rhombohedral InBi3O6 [R-3] by r2SCAN+rVV10 -> net magnetization 0.0 μB per atom
orthorhombic ZrCa2O4 [Pbam], (0 1 0) facet by r2SCAN meta-GGA -> surface energy γ 1.3 J m-2